* tetragonal MnPdLaGe<sub>2</sub> in I-4m2, spins up-up-down: DFT (PBEsol) magnetic moment per atom 0.24 μB/atom
* tetragonal Al<sub>4</sub>Co<sub>3</sub> in I4/mmm, +1.5% biaxial strain in the (001) plane, other dimensions held: hybrid DFT (HSE06) magnetic moment per atom 0.52 μB/atom